Simulation summary

PBEsol gives a slab cut parallel to the (110) plane of GaNi2Zr (approximately 8 Å thick, with Al on the outermost Ga sites) a density of states within about 0.2 eV of the Fermi level of 0.595 states/eV per atom.